Computed values

transition-state theory on ωB97M-V//r2SCAN+rVV10 gives the reaction [C4H9O3P]H* + HfCp2Me2 → [C4H9O3P]Hf(C5H5)2Me* + CH4 (HfCp2Me2 = bis(cyclopentadienyl)dimethylhafnium) at a full inhibitor layer of butylphosphonic acid (bound by BuPO3H2 + OH* → PC4H10O3* + H2O; 3.4 per nm²) on amorphous SiO2 film surface with an areal OH density of 4.1/nm² (1.45 nm² slab cell, gas phase at 10 Pa) (remark: not checked against measurements; one patch of a glass that a learned potential made; the slab has a lower form; with estimated vibrations) a log10 of the net rate per site in s⁻¹, ignoring competing reactions (150 °C) of 0.3, a log10 of the net rate per site in s⁻¹, ignoring competing reactions (250 °C) of 0.0 and a log10 of the net rate per site in s⁻¹, ignoring competing reactions (350 °C) of -0.3. transition-state theory on rev-vdW-DF2//r2SCAN+rVV10 predicts that the reaction [C2H5O]* + MoO2Cl2 → Cl* + [C2H5O]MoO2Cl at a full inhibitor layer of ethanol (bound by EtOH + OH* → C2H5O* + H2O; 3.4 per nm²) on amorphous WO3 with 4.1 OH/nm² (model of the native oxide on W) (1.46 nm² slab cell, gas phase at 10 Pa) (remark: not checked against measurements; from a constrained structure, not a true saddle; one patch of a glass that a learned potential made; the products lie above the transition state; with estimated vibrations) has a log10 of the net rate per site in s⁻¹, ignoring competing reactions (250 °C) of -13.1, a log10 of the net rate per site in s⁻¹, ignoring competing reactions (400 °C) of -10.2 and a log10 of the net rate per site in s⁻¹, ignoring competing reactions (550 °C) of -8.3. transition-state theory on optB88-vdW//r2SCAN+rVV10 gives the reaction Hf(NO3)4 → Hf(NO3)3* + NO3* on amorphous TiO2 film surface with an areal OH density of 4.1/nm² (1.46 nm² slab cell, gas phase at 10 Pa) (remark: r2SCAN+rVV10 missed its lab check on sticking probabilities; a lower path may exist; one patch of a glass that a learned potential made; the product can fall back, so it assumes a further step that takes 1 s) a log10 of the net rate per site in s⁻¹, ignoring competing reactions (150 °C) of -0.5, a log10 of the net rate per site in s⁻¹, ignoring competing reactions (250 °C) of -1.1, a log10 of the net rate per site in s⁻¹, ignoring competing reactions (350 °C) of -3.5 and a log10 of the net rate per site in s⁻¹, ignoring competing reactions (450 °C) of -5.2. transition-state theory on HSE06-D3(BJ)//r2SCAN+rVV10 gives the reaction N-H* + Ru(EtCp)(NC4H4) → N-Ru(EtCp)* + pyrrole (Ru(EtCp)(NC4H4) = (ethylcyclopentadienyl)(pyrrolyl)ruthenium) at a full inhibitor layer of acetylacetone (enol) (bound by Hacac + NH2* → C5H7O2* + NH3; 3.4 per nm²), less one molecule per cell, on NH2/NH-terminated amorphous Si3N4 (4.3 NH2/nm², 4.3 NH/nm²) (1.16 nm² slab cell, gas phase at 10 Pa) (remark: not checked against measurements; its edge-sharing tetrahedra may be unusually reactive; one patch of a glass that a learned potential made; the slab has a lower form; with estimated vibrations) a log10 of the net rate per site in s⁻¹, ignoring competing reactions (150 °C) of -23.8, a log10 of the net rate per site in s⁻¹, ignoring competing reactions (250 °C) of -19.6 and a log10 of the net rate per site in s⁻¹, ignoring competing reactions (350 °C) of -16.7.